DFT results

r2SCAN+rVV10 predicts that AlEt2Cl adsorbed on α-cristobalite SiO2(101) with 4.9 single silanols per nm² (associative (non-dissociative) adsorption at 0.61 nm⁻²) has a shortest bond from adsorbate Al to surface O of 1.94 Å, a shortest hydrogen bond (O-H···Cl, from the surface's H to the acceptor) of 2.24 Å, a largest change in Al-Cl bond length on adsorption of 0.104 Å and a largest change in Al-C bond length on adsorption of 0.018 Å.

r2SCAN+rVV10 predicts that AlMe3 adsorbed on hydroxylated MgO(111), with 13.1 bridging OH per nm² (associative (non-dissociative) adsorption at 1.09 nm⁻²) has a shortest bond from adsorbate Al to surface O of 1.90 Å and a largest change in Al-C bond length on adsorption of 0.047 Å.